DFT results

Compound; Symmetry; Functional; Crystallographic density D_x [g/cm^3]; Mean nearest-neighbour (NN) spacing [Å]; Unit-cell edge length a [Å]; Unit cell dimension c [Å]; d_avg (O site to first-shell neighbours) [Å]
CuZnHgBO₄; No. 82; DFT (r2SCAN); 7.792; 1.725; 4.710; 7.770; 1.485